DFT results

Q: What does HSE06 hybrid DFT give for ZrCo4Cu (F-43m)?
A: The near-Fermi-level density of states (DOS, window half-width ≈ 0.4 eV) is 0.467 states/eV per atom, the spin polarisation near the Fermi level is -15.43 % and the largest local magnetic moment (spin contribution) is 1.960 μ_B.

Q: What does r2SCAN+rVV10 give for Cu3Sn (Pm-3m)?
A: The near-Fermi-level density of states (DOS, window half-width ≈ 0.4 eV) is 0.276 states/eV per atom.

Task: estimate the r2SCAN meta-GGA result for SrO4 (C2/c).
Answer: near-Fermi-level density of states (DOS, window half-width ≈ 0.4 eV) 0.938 states/eV per atom and largest normal-mode wavenumber at the simulation cell's Brillouin-zone center 1233 cm^-1

Q: What does r2SCAN meta-GGA give for Zr4ZnGa (I422)?
A: The near-Fermi-level density of states (DOS, window half-width ≈ 0.4 eV) is 0.893 states/eV per atom.

Q: What does r2SCAN meta-GGA give for orthorhombic iridium monosilicide?
A: The near-Fermi-level density of states (DOS, window half-width ≈ 0.4 eV) is 0.376 states/eV per atom.

Task: estimate the HSE06 hybrid DFT result for Sn5MgS4Te2 (P3m1) (using the Cd5MgS4Te2 cell parameters).
Answer: near-Fermi-level density of states (DOS, window half-width ≈ 0.4 eV) 0.300 states/eV per atom

Task: estimate the GGA-PBEsol result for La6Sb3Se2S (C2/m).
Answer: near-Fermi-level density of states (DOS, window half-width ≈ 0.4 eV) 0.458 states/eV per atom

Task: estimate the r2SCAN meta-GGA result for CoPd2Ni3As3 (Amm2).
Answer: near-Fermi-level density of states (DOS, window half-width ≈ 0.4 eV) 0.480 states/eV per atom, largest normal-mode wavenumber at the simulation cell's Brillouin-zone center 272.8 cm^-1 and mixing enthalpy with respect to P-62m CoNiAs and P-62m PdNiAs -3.098 meV atom⁻¹

Task: estimate the r2SCAN meta-GGA result for CaCo2B2N (I4/mmm).
Answer: near-Fermi-level density of states (DOS, window half-width ≈ 0.4 eV) 0.469 states/eV per atom, spin polarisation near the Fermi level -58.83 % and largest local magnetic moment (spin contribution) 0.675 μ_B

Q: What does GGA-PBEsol give for Sc2Co5NiB4 (Cmmm)?
A: The near-Fermi-level density of states (DOS, window half-width ≈ 0.4 eV) is 0.522 states/eV per atom, the polycrystalline shear modulus in the Voigt-Reuss-Hill approximation is 144.9 GPa, the Hill Young's modulus EH is 361.7 GPa, the largest normal-mode wavenumber at the simulation cell's Brillouin-zone center is 737.2 cm^-1, the Voigt-Reuss-Hill Poisson ratio ν_VRH is 0.248 and the longitudinal sound speed in the polycrystalline material is 8.000 km s⁻¹.

Q: What does GGA-PBEsol give for Ba3SrZnCd (Amm2)?
A: The near-Fermi-level density of states (DOS, window half-width ≈ 0.4 eV) is 0.957 states/eV per atom, the polycrystalline shear modulus in the Voigt-Reuss-Hill approximation is 11.28 GPa, the Hill Young's modulus EH is 27.62 GPa, the largest normal-mode wavenumber at the simulation cell's Brillouin-zone center is 106.1 cm^-1, the mixing enthalpy with respect to Cmmm Ba4ZnCd and Cmmm Sr4ZnCd is 0.278 meV atom⁻¹ and the Voigt-Reuss-Hill Poisson ratio ν_VRH is 0.224.

Q: What does rVV10 give for FeCoS2 (P-4m2)?
A: The near-Fermi-level density of states (DOS, window half-width ≈ 0.4 eV) is 0.623 states/eV per atom, the largest normal-mode wavenumber at the simulation cell's Brillouin-zone center is 398.1 cm^-1 and the mixing enthalpy with respect to P4/nmm FeS and P4/nmm CoS is -36.00 meV atom⁻¹.

Task: estimate the AM05 result for V3Zn6Al2Ga (C2/m) (at 6 GPa).
Answer: near-Fermi-level density of states (DOS, window half-width ≈ 0.4 eV) 0.394 states/eV per atom

Q: What does GGA-PBEsol give for Ba3Au2Cu2As4 (P-3m1)?
A: The near-Fermi-level density of states (DOS, window half-width ≈ 0.4 eV) is 0.433 states/eV per atom.

Q: What does HSE06 hybrid DFT give for NdRh2Pt3 (Cmmm) (remark: doubtful)?
A: The near-Fermi-level density of states (DOS, window half-width ≈ 0.4 eV) is 0.521 states/eV per atom.

Q: What does r2SCAN+rVV10 give for NiCuZnAl (Cmm2)?
A: The near-Fermi-level density of states (DOS, window half-width ≈ 0.4 eV) is 0.348 states/eV per atom.